Simulation summary

- KLaTi2O6 [Pmm2, orthorhombic]: PBE0 calculated bandgap energy 4.08 eV